Calculated properties

gaseous La(NH2)(OiPr)2, name: amidodiisopropoxolanthanum; B2GP-PLYP-D3(BJ)//ωB97X-D3(BJ) (remark: not checked against measurements); vertical ionization energy 8.28 eV; first adiabatic ionization energy 7.36 eV; vertical electron affinity 0.30 eV; adiabatic electron affinity 0.42 eV; vertical detachment energy (VDE) of the anion 0.53 eV
wurtzite AlN [P63mc], Li on Al's site, net spin 1 μB at charge -1 and 0 μB at charge -2; r²SCAN; mass-weighted structural difference ΔQ = (Σ mi ΔR_i²)^½ between charge states -1 and -2 1.01 amu^½ Å; largest shift in atomic position between the relaxed -1 and -2 charge states 0.22 Å
RuAl [Pm-3m], Ta randomly substituted for Al, 2.8 defects per 100 lattice sites, i.e. 6% of the Al sublattice; GGA-PBEsol; density of states at the Fermi level 0.77 states/(eV atom)
polar Pca2₁ HfO2 containing Eu on 6.25% of cation sites together with compensating O-site vacancies on 1.56% of O sites, 0 GPa, one Hf30Eu2O63 quasirandom supercell, lowest of the unconstrained ferroelectric switching paths found, 32 formula units; HSE06 on r2SCAN+rVV10 geometries (remark: not checked against measurements); energy barrier for polarization reversal 59.8 meV per formula unit
cubic In2O3, complex formed by the O self-interstitial and a Ga-for-In substitution, most stable geometry for each charge state; r²SCAN (remark: not checked against measurements); donor level (0/+) above Ev 0.41 eV; rate of change with pressure of ET − EV for the (+1/0) level -10 meV/GPa; linear pressure coefficient of E_CBM − ε(+1/0) 44 meV/GPa
the gas-phase oxidative addition PtCl2(CO) + HBr → PtHBrCl2(CO); ωB97M-V//ωB97X-D3(BJ) (remark: this method missed its lab check on activation energies); ΔH‡(298 K) relative to separated reactants on the singlet surface -7.3 kJ/mol
ferroelectric orthorhombic HfO2, complex formed by H at an interstitial site and a N-for-O substitution, charge +2, at a 3-fold site of O, C1 symmetry, local vibrational mode: the 3rd highest of 4, a bend or wag of H across its bond to N; PBEsol at r2SCAN's lattice; harmonic vibrational wavenumber 871 cm⁻¹
zircon-type HfSiO4, complex formed by a Hf vacancy and a Si antisite on the Hf site, most stable geometry for each charge state; HSE (remark: not checked against measurements); relaxation volume at charge -1, Fermi level at the top of the valence band 7.4 Å³; relaxation volume in charge state -1 with the Fermi level at the conduction band minimum 3.4 Å³
CaNiIn4 [Cmcm], (010) top surface, current along [100], single crystal with fully diffuse surfaces; r2SCAN + a Boltzmann size-effect model (remark: not checked against measurements; its bulk resistivity comes from a calculation that missed its lab check); resistivity of a 5 nm wide square wire at 295 K 31.7 micro-ohm cm; resistivity of a 10 nm wide square wire at 295 K 20.5 micro-ohm cm; resistivity of a 20 nm wide square wire at 295 K 14.9 micro-ohm cm
gaseous SnF(hmds), name: (bis(trimethylsilyl)amido)fluorotin; ωB97M-V without VV10//ωB97X-D3(BJ); molecular dipole moment 2.65 D
α-cristobalite SiO2(101) slab with 4.9 single Si–OH groups per square nanometer of surface, reaction O-Sn(NMe2)(OH)2* + H2O → O-Sn(OH)3* + HNMe2 (co-reactant's ligand exchange; following O-H* + Sn(NMe2)4 → O-Sn(NMe2)3* + HNMe2 and then O-Sn(NMe2)3* + H2O → O-Sn(NMe2)2(OH)* + HNMe2 and then O-Sn(NMe2)2(OH)* + H2O → O-Sn(NMe2)(OH)2* + HNMe2; the grafted Sn is bonded to one O of the surface), periodic cell with a 1.63 nm² cross section; HSE06-D3(BJ)//r2SCAN+rVV10 (remark: r2SCAN+rVV10 missed its lab check on barriers); barrier height ΔE‡ referenced to the adsorbed reactant state 0.26 eV; transition-state energy relative to the separated reactants -0.35 eV; reverse activation energy relative to the adsorbed products 0.88 eV; overall energy barrier including desorption (largest rise from any state to a subsequent one) 1.21 eV
H2* + F* → HF* + H* over Ru(0001) at an F precoverage of 11.8 per nm², simulation cell of 1.02 nm² in the surface plane; RPBE//rev-vdW-DF2 (remark: not checked against measurements; an adsorbed state may be short-lived); ΔrE for separately adsorbed species -1.06 eV
YAG (Y3Al5O12) [Ia-3d], Ni-for-Y substitution; HSE; nearest-neighbor Ni-O distance (charge state +2) 1.88 Å; off-center displacement of Ni (charge state +2) 0.72 Å; nearest-neighbor Ni-O distance (charge state +1) 1.88 Å; off-center displacement of Ni (charge state +1) 0.74 Å; nearest-neighbor Ni-O distance (charge state 0) 2.05 Å; off-center displacement of Ni (charge state 0) 0.46 Å
diamond-cubic Ge [Fd-3m], complex formed by substitutional S and substitutional C, most stable geometry for each charge state; DD-r2SCAN; donor level (0/+) above Ev 0.20 eV; rate of change with pressure of ET − EV for the (+1/0) level -5 meV/GPa; linear pressure coefficient of E_CBM − ε(+1/0) 53 meV/GPa
amorphous oxide with a metal composition of In:Ga:Zn = 1:4:1, Ga atom (bonded to 5 O; 2.41 Å from the defect) at interstitial H (charge -1; as a hydroxyl; nearest metals Ga at 2.4 Å, Ga at 2.6 Å, Zn at 2.7 Å, Ga at 2.8 Å and In at 3.0 Å); r²SCAN (remark: such values missed their lab check; a learned potential made the glass; it may ionize in a larger cell; metals trap two of the electrons, and in HSE06 such forms are almost never as stable as charge +1); ⁷¹Ga quadrupole coupling constant (C_Q) -13.3 MHz; asymmetry parameter η of the electric field gradient tensor 0.48
substitutional As on the Al site near the interface of Al2O3 on cation-terminated In0.5Ga0.5As(001), 3.2 Å into the amorphous Al2O3 from interface 1, the upper cation-terminated (001) face of In0.5Ga0.5As against Al2O3, at a site bonded to 4 O, Fermi level at the VBM of In0.5Ga0.5As, against grey As and fcc Al; r²SCAN (remark: one site in one model; not checked against measurements); E_form(q = +2) 6.57 eV; E_form(q = +1) 7.17 eV
amorphous In-Ga-O with In:Ga = 1:5, O atom (bonded to 2 In and 2 Ga; 3.27 Å from the defect) at an O vacancy holding one H (charge -1; as H on metal; the missing O was bonded to 3 Ga; nearest metals Ga at 1.7 Å, Ga at 1.8 Å, Ga at 2.2 Å, In at 3.2 Å and Ga at 3.4 Å); r²SCAN (remark: such values missed their lab check; a learned potential made the glass; metals trap two of the electrons, and in HSE06 such forms are almost never as stable as charge +1); ¹⁷O quadrupole coupling constant (C_Q) 1.02 MHz; asymmetry parameter η of the electric field gradient tensor 0.38
bare Ni(111), ordered monolayer of the thiol C12H23F3S (R-SH → RS* + ½ H2, R = 12,12,12-trifluorododecyl), 4.81 molecules per nm², 1 per cell; BEEF-vdW on rev-vdW-DF2 geometries (remark: this kind of calculation missed its lab check; such changes were mostly too negative); work function change upon coating 0.00 eV
tetragonal SrTiO3, Cr-for-Ti substitution, total magnetization (μB): 1 for q = +1, 2 for q = 0; r²SCAN (remark: depends on the cell's size; may include a distortion of the host itself; such values missed their lab check); E_rel (q = +1, from the q = 0 geometry) 0.85 eV; Huang–Rhys factor in charge state +1, starting from the geometry of charge state 0 29; effective phonon energy at charge +1, +1/0 configuration coordinate 21 meV; E_rel (q = 0, from the q = +1 geometry) 1.02 eV; Huang–Rhys factor in charge state 0, starting from the geometry of charge state +1 35; effective phonon energy at charge 0, +1/0 configuration coordinate 22 meV
clean Ir(111), band of the twist of CH2 bonded to two C (mixed with the bend of CH bonded to two C and Ru; wag of CH2 bonded to C and Ir; the lower in wavenumber of 2 such; one mode per cell) at the reacting site after the step Ru(EtCp)2 → C14H17Ru* + H* (Ru(EtCp)2 dissociates at a C-H bond of an ethyl's CH3), lateral cell size 1.0 nm²; r2SCAN+rVV10 (remark: such values missed their lab check in r2SCAN+rVV10; the product may have lower forms); ω_harm 1086 cm⁻¹
F on O's site in amorphous InGaZnO4 of low density (5.53 g/cm³), at an O site originally bonded to Ga at 1.90 Å, Zn at 2.02 Å, In at 2.11 Å, Zn at 2.12 Å; DD-PBE0 (remark: a learned potential made the glass; not checked against measurements; one site in one model; one of its charges may have a lower form; the ion has left its site, so it's more like an interstitial near a neutral vacancy; it settled at another place or with other bonds; includes a lasting rearrangement of the glass); transition level (-/+) below Ec -0.08 eV
α-Al2O3, complex formed by a Zn-for-Al substitution and a Hf-for-Al substitution, most stable geometry for each charge state; HSE (remark: the supercell may bias an open shell's anisotropy; not checked against measurements); strain derivative of the defect formation energy, dE_f/dε, for biaxial tension in the (001) plane, q = +1, EF at the VBM -323 meV/%; lowest slope of formation energy vs. tensile strain among defect orientations, uniaxial stress along [100], charge +1, Fermi level at the valence band maximum -134 meV/%; maximum strain derivative of the defect formation energy over orientations, uniaxial tension along [100], charge state +1, Fermi level at the VBM -83 meV/%
H-terminated Si(111) (initially one H per surface Si) with 0.9 H atoms per nm² replaced by I, recoil ejection of I from the surface, 1.15 nm² slab at 0 K, outermost I launched along the outward normal, 1 bond to substrate Si; r²SCAN (remark: on a coarse k-mesh that may miss the band edges); calculated pre-kick E_gap of the slab 1.46 eV
GaAs [F-43m], Fe on Ga's site at the As core of the perfect 60° dislocation, Burgers vector 1/2⟨110⟩, line along ⟨110⟩, glide plane (111), core structure: glide set, with a 5/7 ring and a single period, one defect per 16.0 Å of line; HSE06 on r2SCAN geometries (remark: the same calculation in r2SCAN missed its lab check in Si; includes the potential of a charged line, which depends on the cell); binding energy to the dislocation in charge state -1 (positive = attractive) 0.42 eV
29.8 H/nm² adsorbed on the initially bare 4H-SiC (11-20) surface, removal of one surface atom as SiH3(g), lateral cell area of 1.07 nm²; rev-vdW-DF2//r2SCAN+rVV10 (remark: not checked against measurements; a rebuilt layer, which a real surface needn't reach; an upper bound); removal energy at the easiest site found, with any ligands taken from the surface 3.87 eV
aqueous conversion of [Y(C3H3O4)(H2O)7]²⁺ (square antiprismatic, singlet, ligand bound by 1 carboxyl O, protonated at carboxyl O) to [Y(C3H3O4)(H2O)8]²⁺ (tricapped trigonal prismatic, singlet, ligand bound by 1 carboxyl O, protonated at carboxyl O), balanced by liquid water; ligand, in any protonation state: malonate; ωB97M-V/SMD//B3LYP-D4 with 12 explicit outer waters and a learned potential's vibrations (remark: not checked against measurements; unsure by about 10 kJ/mol); standard Gibbs energy change (ΔG°, 25 °C) 47.0 kJ/mol
O-terminated TiN(111) (1 ML of O on the sites of the next N layer, with H on one third of the O atoms), Si atom (in Cl5Si2; bonded to 2 Cl and Si, and to O of the surface) of the adsorbed product of the step O-H* + Si2Cl6 → O-Si(SiCl3)Cl2* + HCl (SiCl3 = trichlorosilyl), 1.08 nm⁻² coverage; PBEsol ΔSCF on r2SCAN+rVV10 geometries (remark: its lab check passed, but had no case like this; an idealized termination; the product may have lower forms); Si 2p3/2 BE (vs. EF, one-point calibration to experiment) 102.78 eV
amorphous oxide with a metal composition of In:Ga:Zn = 1:1:2, Zn atom (neighbours O at 1.93, 1.97 and 2.01 Å; H at 1.65 Å; nearest metal Zn at 2.77 Å; 1.65 Å from the defect) at interstitial H (charge -1; as H on metal; nearest metals Zn at 1.6 Å, Ga at 1.7 Å, Ga at 3.5 Å, In at 3.5 Å and In at 3.6 Å); HSE06 ΔSCF on r2SCAN geometries (remark: not checked against measurements; a learned potential made the glass; usually not the lowest form at this charge; without the cell's charged background, about 0.2 eV higher per unit of positive charge); ΔEB(Zn 2p) with respect to the pristine-film Zn average -0.13 eV
amorphous Ga-Zn-O with Ga:Zn = 1:2, nearest metal to an H on metal at an O vacancy holding one H (charge +1); LAK ΔSCF on r2SCAN geometries (remark: not checked against measurements; a learned potential made the glass; without the cell's charged background, about 0.2 eV higher per unit of positive charge; some sites include a lasting rearrangement of the glass); Ga 2p BE shift vs. the defect-free film's Ga mean (average of 16 Ga sites) 0.26 eV; lowest Ga 2p binding energy shift among 16 Ga sites with respect to the Ga average in the defect-free film -0.14 eV; highest Ga 2p core-level shift among 16 Ga sites, relative to the mean Ga 2p binding energy of the defect-free film 0.68 eV; Ga 2p core-level binding energy shift relative to the Ga average in the defect-free film, averaged over the 13 sites bonded to 3 O and 1 H 0.26 eV; Ga 2p core-level binding energy shift relative to the Ga average in the defect-free film, averaged over the 3 sites bonded to 4 O and 1 H 0.26 eV; Zn 2p BE shift vs. the defect-free film's Zn mean (average of 5 Zn sites) 0.25 eV
rutile GeO2 [P42/mnm], Co-for-Ge substitution, charge -2, spin 3/2, about D2h symmetry, nucleus: Ge with 6 O at 1.81 to 1.93 Å, 2.84 Å from the atom with the most spin, mean of 2 alike; HSE (remark: the isotropic part lacks core polarization); a_iso(⁷³Ge) 2.25 MHz; ⁷³Ge anisotropic hf coupling A_aniso (A∥ = A_iso + 2A_aniso) -0.10 MHz
RhSi [Pnma], Mo-for-Rh substitution; RPBE on r2SCAN geometries (remark: not checked against measurements); Mo impurity formation energy, referenced to bulk Mo and bulk Rh 1.84 eV
BAs (F-43m) with S on 3.12% of the As sites (1.1×10²¹ cm⁻³), periodic array of neutral dopants, at the undoped r2SCAN lattice, site symmetry -43m; r²SCAN (remark: not checked against measurements); average bond length around S 2.036 Å; distance of S from the ideal lattice position 0.00 Å; average first-shell distance around the replaced atom in the undoped lattice 2.072 Å